Simulation summary

r2SCAN+D3(BJ) predicts that KNaCdTe2 in I-4m2 has a static relative permittivity of 13.5.
r²SCAN predicts that GeMg$_{2}$O$_{4}$ in Cmc2$_{1}$, #36 (on the lattice of Mg2SiO4) has a static relative permittivity of 13.2.
r²SCAN gives O$_{4}$SbSc in P2/c, #13 a static relative permittivity of 14.3.
GGA-PBEsol gives Ba2WO5 in Pnma (+1.2% uniaxial strain along [100]) a static relative permittivity of 114.4.
GGA-PBEsol gives AsCsKLi$_{4}$P in Pmm2, #25 (remark: doubtful) a static relative permittivity of 13.1.
r2SCAN+D3(BJ) predicts that BaCu$_{2}$O$_{2}$ in I4$_{1}$/amd, #141 (+6.75% shear strain between [001] and [100]) has a static relative permittivity of 14.4.
GGA-PBEsol predicts that MoN$_{3}$Sc in Ama2, #40 (remark: doubtful) has a static relative permittivity of 33.9.
r2SCAN+D4 gives LaSbO4 in C2/c a static relative permittivity of 14.1.
GGA-PBEsol predicts that ordered Mg$_{0.5}$Zn$_{0.5}$S in Pna2$_{1}$, #33 (+1% biaxial strain in the (001) plane) has a static relative permittivity of 7.9.
r²SCAN gives orthorhombic LaYO3 in Pnma (+1.2% biaxial strain in the (001) plane) a static relative permittivity of 36.8. Experimentally, LaYO3 (Pnma) has a static permittivity of 29 (film, La2O3 and Y2O3 combined 1:1).
r²SCAN gives GaAsS₄ in I4̄, #82 (under 4.5 GPa) a static relative permittivity of 9.5.
GGA-PBEsol predicts that Ca$_{2}$IN in P6$_{3}$/mmc, #194 has a static relative permittivity of 14.8.
r²SCAN gives Cl$_{2}$Mg$_{3}$Te$_{2}$ in I2$_{1}$3, #199 a static relative permittivity of 17.1.
GGA-PBEsol gives BGa$_{2}$P$_{3}$ in Cmc2$_{1}$, #36 (+0.75% uniaxial strain along [010]) a static relative permittivity of 12.4.
GGA-PBEsol gives RbKPtC2 in P3m1 (remark: doubtful) a static relative permittivity of 14.7.
GGA-PBEsol predicts that Ga3BP3Sb in Amm2 (remark: doubtful) has a static relative permittivity of 13.5.
r²SCAN predicts that Hg$_{2}$InKSe$_{4}$ in I222, #23 (+4.5% shear strain between [100] and [010]) has a static relative permittivity of 9.4.
r²SCAN gives Ba2ScAuO4 in P4/mmm (on the lattice of Ba2ScAgO4) a static relative permittivity of 19.6.
GGA-PBEsol gives AuCsSe$_{3}$ in C2/c, #15 (+1.2% shear strain between [001] and [010]) (remark: doubtful) a static relative permittivity of 12.1.
r²SCAN predicts that O$_{6}$PbSn$_{3}$ in R3, #146 has a static relative permittivity of 9.4.
GGA-PBEsol gives CaCd$_{2}$Cs$_{2}$S$_{4}$ in C2/m, #12 a static relative permittivity of 11.6.
r²SCAN predicts that NaCaLuH6 in P-6 (-1.5% biaxial strain in the (0001) plane, other dimensions held) has a static relative permittivity of 10.7.
r²SCAN predicts that BeCdS$_{4}$Zn$_{2}$ in R3m, #160 (+3% biaxial strain in the (0001) plane) has a static relative permittivity of 9.8.
r²SCAN predicts that LaTe$_{2}$ in C2/m, #12 (remark: doubtful) has a static relative permittivity of 23.2.